Task: estimate the r2SCAN result for Cs₂SrMgBi₂ in P-4m2, #115.
Answer: lowest optical phonon at the zone centre (negative if imaginary) 38.01 cm⁻¹

Task: estimate the PBEsol result for KO₄Cl in I-42m, #121.
Answer: lowest optical phonon at the zone centre (negative if imaginary) 58.05 cm⁻¹

Q: What does HSE06 give for V2Ni in Fmmm (+2% biaxial strain in the (010) plane, other dimensions held)?
A: The lowest optical phonon at the zone centre (negative if imaginary) is 116.8 cm⁻¹.

Q: What does MACE-MPA-0 (machine-learned potential) give for rock-salt CdS in Fm-3m, #225 (+0.5% biaxial strain in the (110) plane)?
A: The lowest optical phonon at the zone centre (negative if imaginary) is 111.3 cm⁻¹.